Formula  Space group  System  Method  Remark  A_iso(¹⁷⁷Hf) [MHz]  ¹⁷⁷Hf dipolar HFC A_dip (A∥ = A_iso + 2A_dip) [MHz]
HfO2  Pca21  titanium at the hafnium position paired with hydrogen at an interstitial site, charge 0, spin 1/2, about C1 symmetry, nucleus: Hf with 7 O at 2.05 to 2.30 Å, 3.37 Å from the atom with the most spin  hybrid DFT (HSE06)  hardly checked against measurements for such a metal; the electron may be partly the host's own; the isotropic part lacks core polarization  4.79  0.21
ordered Hf0.5Zr0.5O2  Pc  carbon at the oxygen position paired with tungsten at the hafnium position, polar orthorhombic phase, Hf and Zr in alternate (001) planes, charge -1, spin 1/2, on the O site with 1 Hf and 2 Zr at a mean 2.11 Å, about C1 symmetry, nucleus: Hf with 7 O at 2.03 to 2.28 Å, 3.75 Å from the atom with the most spin  DD-PBE0 on HSE06 geometries  hardly checked against measurements for such a metal; the isotropic part lacks core polarization  2.50  0.37